compound & system & method & remark & IR intensity per cell with the field normal to the surface [km/mol] \\
\hline
amorphous Si3N4 at surface coverages of 4.3 nm⁻² for NH2 and 4.3 nm⁻² for NH & band of the antisymmetric N-H stretch of hydrogen-bonded NH2 bonded to Si (one mode per cell) at the reacting site after the step N-H* + HfCl4 → N-HfCl3* + HCl, 1.2 nm² cell & rev-vdW-DF2 & not checked against measurements; one small patch, and a learned potential made the glass; the product may have lower forms & 6.5 \\
OH-terminated amorphous SiO2 (4.1 OH nm⁻²) & band of the Si-O stretch of OH bonded to Si (the lower in wavenumber of 2 such; one mode per cell) at the reacting site before the step O-H* + O-Si(nPr)Cl2* → (O)2Si(nPr)Cl* + HCl (earlier: Si(nPr)Cl3 binds at O-H and loses Cl as HCl), 1.5 nm² cell & PBEsol & not checked against measurements; one small patch, and a learned potential made the glass & 7.9 \\
Si(100)-(2×1):H with one H bonded to each Si of every dimer & band of the skeletal bend at CH bonded to two C and Si (mixed with the skeletal bend at CH bonded to two C; the higher in wavenumber of 2 such; one mode per cell) at the reacting site after the step Si-H* + CoCp2 → Si-C5H5* + CoH(C5H5), 1.2 nm² cell & rev-vdW-DF2 & not checked against measurements; the product may have lower forms & 0.1 \\